Task: estimate the r²SCAN-L result for KCs4F5 in I4.
Answer: formation energy from the elements -2.8 eV atom⁻¹

Task: estimate the r2SCAN result for LaAu2Sn2 in P21/m.
Answer: formation energy from the elements -0.7 eV atom⁻¹

Q: What does PBEsol give for GeO2 in C2/m?
A: The formation energy from the elements is -1.7 eV atom⁻¹.
Experiment gives GeO2 (phase not stated) a formation enthalpy of -558 kJ/mol (298 K).

Task: estimate the PBEsol result for Hg2CdTe3 in Imm2.
Answer: formation energy from the elements -0.2 eV atom⁻¹

Q: What does PBEsol give for Ag3Ru in P-6m2?
A: The formation energy from the elements is 0.3 eV atom⁻¹.

Task: estimate the RPA@r²SCAN result for AuMo in P21/m.
Answer: formation energy from the elements 0.2 eV atom⁻¹

Q: What does HSE06+D3(BJ) give for Ga2Sb2Te5Se in Cm?
A: The formation energy from the elements is -0.2 eV atom⁻¹.

Q: What does HSE06 give for Cu2SiO3 in Imm2 (remark: doubtful: it includes the strain energy of another functional's geometry)?
A: The formation energy from the elements is -1.5 eV atom⁻¹.

Task: estimate the PBEsol result for SnCs2Br2Cl2I2 in Fmmm.
Answer: formation energy from the elements -1.4 eV atom⁻¹

Q: What does GAM give for Cd2YPO6 in R-3 (remark: doubtful: it includes the strain energy of another functional's geometry)?
A: The formation energy from the elements is -1.7 eV atom⁻¹.

Q: What does PBEsol give for Mg3GeSe4 in I-42m?
A: The formation energy from the elements is -0.9 eV atom⁻¹.

Task: estimate the HSE06 result for Ga6PdLa in P4/mmm (remark: doubtful: it includes the strain energy of another functional's geometry).
Answer: formation energy from the elements -0.6 eV atom⁻¹

Task: estimate the HSE06 result for CoAlSi in P21/m (remark: doubtful: it includes the strain energy of another functional's geometry).
Answer: formation energy from the elements -0.3 eV atom⁻¹

Q: What does r2SCAN give for RhCu in P4mm?
A: The formation energy from the elements is 0.1 eV atom⁻¹.

Task: estimate the PBEsol result for Ba2AsCl in R-3m.
Answer: formation energy from the elements -1.7 eV atom⁻¹

Q: What does vdW-DF2 give for Al2Ta3ZrC2 in P3m1?
A: The formation energy from the elements is -0.6 eV atom⁻¹.

Task: estimate the r2SCAN result for Sn6Se2Te3S in C2.
Answer: formation energy from the elements -0.3 eV atom⁻¹

Task: estimate the BEEF-vdW result for K4NiP2S8 in P-1.
Answer: formation energy from the elements -0.9 eV atom⁻¹

Task: estimate the r²SCAN+SOC result for AuSr3N in Pm-3m.
Answer: formation energy from the elements -0.6 eV atom⁻¹

Task: estimate the r2SCAN result for RhLiCs2F6 in P-3m1.
Answer: formation energy from the elements -2.7 eV atom⁻¹

Task: estimate the r²SCAN+D3(BJ) result for CdLi2I4 in Cmmm.
Answer: formation energy from the elements -1.3 eV atom⁻¹

Q: What does OFR2 give for AuAg2Y2Ca in I4mm?
A: The formation energy from the elements is -0.5 eV atom⁻¹.

Task: estimate the RPA@PBEsol result for CrCoN2 in P63mc (remark: doubtful: it includes the strain energy of another functional's geometry).
Answer: formation energy from the elements 0.0 eV atom⁻¹

Task: estimate the r²SCAN+rVV10 result for AlAgSe2 in Pmn21 (remark: doubtful: it includes the strain energy of another functional's geometry).
Answer: formation energy from the elements -0.6 eV atom⁻¹

Q: What does PBEsol give for Zn3BeS4 in I-42m?
A: The formation energy from the elements is -0.9 eV atom⁻¹.

Q: What does optB86b-vdW give for AgGeSiAsP2 in P1 (remark: doubtful: it includes the strain energy of another functional's geometry)?
A: The formation energy from the elements is 0.0 eV atom⁻¹.

Task: estimate the HSE06 result for TiW3 in Immm.
Answer: formation energy from the elements 0.0 eV atom⁻¹

Q: What does PBEsol give for LiEuSF in P4/nmm?
A: The formation energy from the elements is -2.5 eV atom⁻¹.

Q: What does rev-vdW-DF2 give for In2LaNaCl6 in R3?
A: The formation energy from the elements is -1.8 eV atom⁻¹.

Q: What does PBEsol give for LaSi2NbO8 in I-4m2?
A: The formation energy from the elements is -2.9 eV atom⁻¹.

Task: estimate the LAK result for SrBaN6Cl2 in Pm.
Answer: formation energy from the elements -1.1 eV atom⁻¹

Task: estimate the r2SCAN result for RbMgBi in P4/nmm.
Answer: formation energy from the elements -0.6 eV atom⁻¹